{"compound": "C₁₈H₁₃ClN₂O", "space_group": "P-1", "method": "r²SCAN+rVV10", "mean Bader charge (C) [e]": 0.17, "mean Bader charge (H) [e]": 0.07, "mean Bader charge (O) [e]": -1.18, "mean Bader charge (N) [e]": -1.26, "mean Bader charge (Cl) [e]": -0.26}
{"compound": "Y₂NpO₆", "space_group": "P4₂/mnm", "method": "r²SCAN+U", "mean Bader charge (Y) [e]": 2.27, "mean Bader charge (Np) [e]": 2.87, "mean Bader charge (O) [e]": -1.24}
{"compound": "CaAgAu", "space_group": "Imm2", "method": "r2SCAN", "mean Bader charge (Ca) [e]": 1.44, "mean Bader charge (Ag) [e]": -0.45, "mean Bader charge (Au) [e]": -0.98}
{"compound": "Nb₂N", "space_group": "Pnnm", "method": "r2SCAN", "mean Bader charge (Nb) [e]": 0.88, "mean Bader charge (N) [e]": -1.76}
{"compound": "LaCoSi₃", "space_group": "Cmmm", "method": "r2SCAN", "mean Bader charge (La) [e]": 1.45, "mean Bader charge (Co) [e]": -0.73, "mean Bader charge (Si) [e]": -0.24}
{"compound": "Cs₆PoO₆", "space_group": "R-3", "method": "r2SCAN", "mean Bader charge (Cs) [e]": 0.80, "mean Bader charge (Po) [e]": 2.87, "mean Bader charge (O) [e]": -1.28}
{"compound": "Sr₂ZnRhO₆", "space_group": "I4/m", "method": "r2SCAN", "mean Bader charge (Sr) [e]": 1.64, "mean Bader charge (Zn) [e]": 1.44, "mean Bader charge (Rh) [e]": 1.97, "mean Bader charge (O) [e]": -1.11}
{"compound": "NaLi3MnN3", "space_group": "R-3", "method": "r2SCAN", "mean Bader charge (Na) [e]": 0.85, "mean Bader charge (Li) [e]": 0.86, "mean Bader charge (Mn) [e]": 1.24, "mean Bader charge (N) [e]": -1.56}
{"compound": "Fe₂NiGaN", "space_group": "P4/mmm", "method": "r2SCAN", "mean Bader charge (Fe) [e]": 0.58, "mean Bader charge (Ni) [e]": 0.20, "mean Bader charge (Ga) [e]": 0.05, "mean Bader charge (N) [e]": -1.42}
{"compound": "Y₂Cu₂Sn", "space_group": "P4/mbm", "method": "r2SCAN", "mean Bader charge (Y) [e]": 1.59, "mean Bader charge (Cu) [e]": -1.10, "mean Bader charge (Sn) [e]": -0.99}
{"compound": "Pd₂O₃", "space_group": "C2/m", "method": "r2SCAN", "mean Bader charge (Pd) [e]": 1.26, "mean Bader charge (O) [e]": -0.84}
{"compound": "BiCrTeO6", "space_group": "P-31c", "method": "r²SCAN+U", "mean Bader charge (Bi) [e]": 2.13, "mean Bader charge (Cr) [e]": 1.89, "mean Bader charge (Te) [e]": 3.41, "mean Bader charge (O) [e]": -1.24}
{"compound": "Cs₃Ca₂US₆", "space_group": "C2/m", "method": "r²SCAN+rVV10", "mean Bader charge (Cs) [e]": 0.79, "mean Bader charge (Ca) [e]": 1.53, "mean Bader charge (U) [e]": 2.21, "mean Bader charge (S) [e]": -1.27}
{"compound": "Mn(SeO₄)₂", "space_group": "C2/m", "method": "r²SCAN+rVV10", "mean Bader charge (Mn) [e]": 2.01, "mean Bader charge (Se) [e]": 2.86, "mean Bader charge (O) [e]": -0.97}
{"compound": "Hf₃MnAl₃Si₂", "space_group": "P-62m", "method": "r2SCAN", "mean Bader charge (Hf) [e]": 1.36, "mean Bader charge (Mn) [e]": -3.01, "mean Bader charge (Al) [e]": 1.31, "mean Bader charge (Si) [e]": -2.49}
{"compound": "Ag₄S₂F₃", "space_group": "C2/c", "method": "r2SCAN", "mean Bader charge (Ag) [e]": 0.69, "mean Bader charge (S) [e]": -0.26, "mean Bader charge (F) [e]": -0.75}
{"compound": "Ni₄AlSi", "space_group": "Pmc2₁", "method": "r2SCAN", "mean Bader charge (Ni) [e]": -0.63, "mean Bader charge (Al) [e]": 2.03, "mean Bader charge (Si) [e]": 0.50}
{"compound": "Sc₂(SO₄)₃", "space_group": "R-3c", "method": "r2SCAN", "mean Bader charge (Sc) [e]": 2.25, "mean Bader charge (S) [e]": 4.17, "mean Bader charge (O) [e]": -1.42}
{"compound": "A-site-ordered perovskite YCu₃Fe₄O₁₂", "method": "r²SCAN+U", "mean Bader charge (Y) [e]": 2.26, "mean Bader charge (Cu) [e]": 1.30, "mean Bader charge (Fe) [e]": 1.93, "mean Bader charge (O) [e]": -1.16}
{"compound": "Sc₂Co₁₇C₂", "space_group": "C2/m", "method": "r2SCAN", "mean Bader charge (Sc) [e]": 1.69, "mean Bader charge (Co) [e]": -0.05, "mean Bader charge (C) [e]": -1.30}
{"compound": "ScTaCo₄", "space_group": "F-43m", "method": "r2SCAN", "mean Bader charge (Sc) [e]": 1.51, "mean Bader charge (Ta) [e]": 0.89, "mean Bader charge (Co) [e]": -0.60}
{"compound": "Sc₈Ni₂Pt", "space_group": "C2/m", "method": "r2SCAN", "mean Bader charge (Sc) [e]": 1.24, "mean Bader charge (Ni) [e]": -3.16, "mean Bader charge (Pt) [e]": -3.61}
{"compound": "Ba2InGe", "space_group": "P21/m", "method": "r2SCAN", "mean Bader charge (Ba) [e]": 1.17, "mean Bader charge (In) [e]": -0.84, "mean Bader charge (Ge) [e]": -1.50}
{"compound": "MgTiNi₂Sn₂", "space_group": "R3m", "method": "r2SCAN", "mean Bader charge (Mg) [e]": 1.58, "mean Bader charge (Ti) [e]": 1.40, "mean Bader charge (Ni) [e]": -1.15, "mean Bader charge (Sn) [e]": -0.34}